Computed values

1. Ce1 Cu3 Ir4 O12 (Im-3): r²SCAN+U theoretical band gap 0.00 eV
2. CsAuCl4 (C2/c): an optimally tuned hybrid with spin-orbit coupling theoretical band gap 4.53 eV
3. cubic K2PtBr6 (Fm-3m): HSE06 with spin-orbit coupling theoretical band gap 1.94 eV
4. Mo$_{3}$Mn$_{4}$Al (R$\bar{3}$m): DFT-r2SCAN theoretical band gap 0.00 eV